Within r2SCAN meta-GGA, Ga3NiCa2 (space group Cm) is found to have a mean Bader atomic volume of calcium of 14.0 Å³, a mean Bader atomic volume of nickel of 20.4 Å³ and a mean Bader atomic volume of gallium of 23.5 Å³.
Within r2SCAN meta-GGA, Sn2Pt3Sr (space group P6/mmm) is found to have a mean Bader atomic volume of strontium of 19.1 Å³, a mean Bader atomic volume of platinum of 24.2 Å³ and a mean Bader atomic volume of tin of 18.0 Å³.